Calculated properties

Crystal, Space group, Case, Theory, E_vac − E_F [eV]
UPt3, P63/mmc, "(0001) surface, 9.9 Å film", LDA, 4.6
orthorhombic CoPt2Ni(110) surface, Pmm2, 8.6 Å film, HSEsol, 5.0
tetragonal ZrTiPd(101) surface, P4/mmm, 12.2 Å film, LDA, 3.5
ZrMoN, P4/nmm, "(100) surface, 8.0 Å film", LDA, 3.6
ReB2-type RuB2(10-10) surface, -, 7.5 Å film, PBEsol, 5.1
hexagonal MgZnIn(11-20) surface, P-6m2, 13.9 Å film, PBEsol, 4.1
tetragonal Ta8Ru(110) surface, I4/mmm, 13.8 Å film, r2SCAN, 4.9
tetragonal ZrCd(001) surface, P4/nmm, 8.9 Å film, v2-sregTM, 4.1
orthorhombic Pd4Au5(010) surface, Immm, 8.5 Å film, r2SCAN+SOC, 4.9
tetragonal TiIrAl2(100) surface, I-4m2, 11.7 Å film, rVV10, 4.5
cubic TaSn(001) surface, P213, 10.8 Å film, HSE06, 4.1
tetragonal Ti5Mo3(110) surface, P4/mmm, 11.2 Å film, r2SCAN, 4.5